Computed values

DFT-PBEsol gives the (10-10) surface of Pd2Si (P-62m) a specific surface energy of 1.7 J m⁻².